Computed values

According to HSE06, Re substituting for V in B2 VRu (Pm-3m) (1 in 16) has a substitutional energy of -0.4 eV. At the GGA-PBEsol level, Ge substituting for C in Ti3SiCN (P-3m1) (1 in 8) shows a substitutional energy of 4.3 eV. At the PET-OMat-S (machine-learned potential) level, Cu_Be in Be2STe3Zn2 (P-4m2) (1 out of 8) shows a substitutional energy of 0.6 eV. According to LDA, Re_Hf in t-HfO2 (1 out of 16) (remark: doubtful: it includes the strain energy of another functional's geometry) has a substitutional energy of 8.6 eV. At the r2SCAN-L level, Au substituting for Pd (site 2 of 3) in Ba2Pd4ZnAs3 (P-4m2) (1 in 16) (remark: doubtful: it includes the strain energy of another functional's geometry) shows a substitutional energy of 0.4 eV. At the r2SCAN+rVV10 level, Ni_Rh in PdRh2 (I4/mmm) (1 out of 18) (remark: doubtful: the cells may be in different spin or electronic states, so their differences needn't come from the stated change) shows a substitutional energy of -0.1 eV. At the PET-OMat-S (machine-learned potential) level, Pb_Ag (site 2 of 3) in Ag4Se4Si (Cm) (1 out of 16) shows a substitutional energy of -0.3 eV. According to r2SCAN+rVV10, Cr_Ge in GeO8Zr3 (I-42m) (1 out of 4) has a substitutional energy of -0.2 eV. At the r2SCAN+rVV10 level, Sn_As (site 2 of 2) in As4Ni4Ti3 (I-42m) (1 out of 12) (remark: doubtful: it includes the strain energy of another functional's geometry) shows a substitutional energy of 1.6 eV. According to LDA, As substituting for O (6-fold site) in Ba3SrNb2O9 (P-3m1) (1 in 18) (remark: doubtful: it includes the strain energy of another functional's geometry) has a substitutional energy of 6.9 eV. According to HSE06, Mg_Cu in Cu2F2SSeSr2 (P4mm) (1 out of 8) (remark: doubtful: it includes the strain energy of another functional's geometry) has a substitutional energy of 0.9 eV. At the r2SCAN+rVV10 level, Al_Sn (next to 3 S and 3 Te) in Pb4S3Sn2Te3 (P3m1) (1 out of 6) shows a substitutional energy of -0.1 eV. At the r2SCAN+SOC level, La substituting for Y (next to 3 As and 3 Bi) in Y6As2SbBi3 (P-1) (1 in 18) (remark: doubtful: it includes the strain energy of another functional's geometry) shows a substitutional energy of -0.1 eV. At the WC level, W_La in double perovskite GeLa2MgO6 (1 out of 6) (remark: doubtful: it includes the strain energy of another functional's geometry) shows a substitutional energy of 8.6 eV. At the r²SCAN level, Al_Ge in Ge3Hf5 (P63/mcm) (1 out of 12) shows a substitutional energy of 0.8 eV. According to r²SCAN, N substituting for O in Ba2LaIrO6 (R-3) (1 in 18) has a substitutional energy of 3.8 eV.